First-principles data

| Crystal | Space group | System | Functional | Remark | Computed E_gap [eV] | experiment |
|---|---|---|---|---|---|---|
| Gd2ZrO5(001) surface | Cmcm | 16.3 Å thick film | HSEsol | - | 4.01 | - |
| NaGeBiTe3 | P3m1 | - | HISS | - | 1.55 | - |
| YPtSn(10-10) surface | P-62m | 12.9 Å thick film | DFT-HSE06 | - | 0.00 | - |
| ordered Ba0.5Sr0.5Te | R3m | - | DFT-HSE06 | - | 2.44 | - |
| Ba3Au2Ge4 | - | film with its surfaces parallel to the (001) planes, thickness: approx. 9 Å, indexing: ordered cell, substitution: Sr for outermost Ba | DFT-r2SCAN | - | 0.00 | - |
| NiPtBi2(11-20) surface | P-3m1 | 6.4 Å thick film | DFT-HSE06 | - | 0.00 | - |
| Pd6Ge2Sb | P-62m | (10-10) surface, 12.3 Å film | DFT-HSE06 | - | 0.00 | - |
| lanthanum disilicate(110) surface | C2/m | 17.0 Å thick film | DFT-HSE06 | - | 5.36 | - |
| In2GaTe2Se(100) surface | I4mm | 4.2 Å thick film | DFT-HSE06 | - | 0.00 | - |
| γ-TeO2 | P212121 | - | DFT-PBEsol | - | 2.91 | TeO2 (P41212): optical gap 3.5 eV |
| CuAl2AsSe2 | F222 | - | DFT-PBEsol | doubtful: it relaxed to a cell whose proportions differ from the given one's by over 8% | 0.66 | - |
| In2AlGa3P4As2 | C2 | - | DFT-HSE06 | - | 1.70 | - |
| CuGaSTe(010) surface | Cc | 4.0 Å thick film | DFT-HSE06 | - | 2.83 | - |
| Au2Cu3Al2 | - | film with its surfaces parallel to the (001) planes, thickness: approx. 13 Å, indexing: ordered cell, substitution: Ga for outermost Al | DFT-HSE06 | - | 0.00 | - |
| RbH2OF | Pnma | - | DFT-PBEsol | - | 5.38 | - |
| ordered ScMnSi0.75Ge0.25 | Pm | - | HISS | - | 0.00 | - |
| rutile SnO2 | P42/mnm | (101) surface, 8.0 Å film | DFT-HSE06 | - | 2.25 | SnO2 (P42/mnm): band gap 3.7 eV (n-type) |
| Mg4YPt2 | P42/mnm | (001) surface, 11.1 Å film | DFT-r2SCAN | - | 0.00 | - |
| SrCaCu2P2 | P-3m1 | (11-20) surface, 6.0 Å film | HISS | - | 1.38 | - |
| wurtzite-derived Mg2SbN3 | - | - | vdW-DF3-opt2 | - | 1.56 | - |
| Ir8Cu(100) surface | I4/mmm | 12.1 Å thick film | DFT-r2SCAN | - | 0.00 | - |
| TaAgS2(10-10) surface | P63/mmc | 5.7 Å thick film | DFT-PBEsol | - | 0.00 | - |
| MgYSc | P4/nmm | (001) surface, 13.8 Å film | DFT-PBEsol | - | 0.00 | - |
| IrRh2Co4 | C2/m | - | HSE12s | - | 0.00 | - |
| Nb2Mo2Co3 | P3m1 | - | SOGGA | - | 0.00 | - |
| ordered Ga2Te2.5Se0.5 | P1 | - | DFT-PBEsol | - | 0.68 | - |
| SrHOI | P63mc | - | HISS | - | 5.02 | - |
| antimony(III) sulfide | P21/c | isolated sheet, thickness 1 layer | HISS | - | 3.22 | bulk Sb2S3 (orthorhombic, Pnma): band gap 1.7 eV (300 K) |
| K3In2Br5(110) surface | I4/mmm | 13.0 Å thick film | DFT-HSE06 | - | 3.20 | - |
| Co3AuSn2 | - | film with its surfaces parallel to the (10-10) planes, thickness: approx. 11 Å, indexing: ordered cell, substitution: Si for outermost Sn | DFT-HSE06 | - | 0.00 | - |
| BaI4 | P-1 | (100) surface, 5.7 Å film | r2SCAN+D3(BJ)-ATM | - | 1.96 | - |
| Ca2Ni3CuSi2 | P3m1 | - | DFT-r2SCAN | - | 0.00 | - |